compound  symmetry  system  functional  remark  result  experimental value
Ag2AlBSe4  I-4  -  r²SCAN  -  lowest ω_opt(Γ) (< 0 if imaginary) 25.02 cm⁻¹; direction-averaged lattice contribution to the thermal conductivity at 300 K 0.825 W/mK; κ_L,c(300 K) 0.693 W/mK; mean phonon thermal conductivity κ_ph at 300 K, excluding phonon-isotope scattering 0.834 W/mK  -
BaTiO3  R-3  on the lattice of BaZrO3  DD-r2SCANH  -  calculated minimum vertical band gap 6.015 eV  unstrained BaTiO3 (tetragonal, P4mm): smallest direct gap = 3.05 eV (single crystal, 298 K, from k^2 extrapolation, optical absorption edge)
MgCd2Zn2Se5  R3m  -  PBEsol  -  heat of formation -0.72 eV atom⁻¹  -
Ti4GaSn  P-6m2  under biaxial strain of -1.5% in the (11-20) plane  r²SCAN  -  lattice strain Δd/d_0 of the (11-20) planes 1.043 %  -
Ga4Al3As7  R3m  -  HSE06  -  calculated minimum vertical band gap 1.765 eV  -
Hg3CdSe2Te2  R3m  -  r²SCAN  without LO-TO splitting  top zone-centre optical mode 166 cm⁻¹  -
RbMoF6  R-3  -  r2SCAN+rVV10  -  magnetic moment 0.12 μB per atom  -
BaSr3AsBiO  I4mm  -  r2SCAN+D3(BJ)-ATM  -  heat of formation -1.82 eV atom⁻¹  -
V2CuS4  Imm2  at 5 GPa  r2SCAN+D3(BJ)-ATM  -  atomic volume 16.8 Å3/atom  -
LaNiO2  P4/mmm  -  PBEsol  -  electronic density of states near the Fermi level (within about 0.4 eV) 0.326 states/eV per atom; maximum atom-resolved spin moment 0.000 μ_B  -
Au3In  Pmmn  at 3 GPa  r²SCAN  without LO-TO splitting  top zone-centre optical mode 161 cm⁻¹  -
In6P5As  Pmm2  -  LAK  -  directional harmonic mean hole mass ⟨1/m_h*⟩⁻¹ 0.231 m_0  -
Mo2MnS2Se4  P3m1  -  r²SCAN  not the ground state  magnetic moment 0.33 μB per atom  -
ScRhAu4  C2/m  -  TM  -  heat of formation -0.36 eV atom⁻¹  -
Pd3Zn  Pm-3m  (001)-plane biaxial strain: +1.5%, cell clamped out of plane  PBEsol  -  electronic density of states near the Fermi level (within about 0.2 eV) 1.057 states/eV per atom; mean Fermi speed 3.507 10⁵ m/s; strain energy 7.365 meV per atom; direction-averaged in-plane stress σ_ip (positive for tension) 5.228 GPa  -
Zn4InGaO7  P6_3/mmc  under biaxial strain of -1.2% in the (11-20) plane  r²SCAN  -  lowest ω_opt(Γ) (< 0 if imaginary) 24.81 cm⁻¹; average ε_∞ 4.130; long-wavelength refractive index n_∞ averaged over polarisation directions 2.032  -
Sc2Pd2AgAu  Amm2  -  MS-PBEl  -  atomic volume 17.7 Å3/atom  -
Pb4SnS5  R-3m  in the unit cell of Pb4SnSe5  HSE06  -  mean distance to the closest neighbouring atom 3.065 Å; ⟨d_NN⟩ (S site, 6-fold coordination) 3.071 Å  -
BaW2S6  C2/m  -  PBEsol  -  electron band mass 0.52 m_0  -
Nb3AlCN  P-3m1  -  SCAN+rVV10  doubtful: it includes the strain energy of another functional's geometry  heat of formation -0.79 eV atom⁻¹  -
hafnium monosulfide  I4_1md  -  CHGNet 0.3.0 (machine-learned potential)  -  atomic volume 17.3 Å3/atom  -
Ir2RhAg  Pmm2  -  HSE06  -  calculated energy band gap 0.00 eV  -
Ta4P4TeSe3  C2  -  PET-MAD-S 1.6 (machine-learned potential)  -  atomic volume 17.9 Å3/atom  -
CsNaMnTe2  I-4m2  -  r2SCAN+rVV10  -  maximum atom-resolved spin moment 4.640 μ_B  -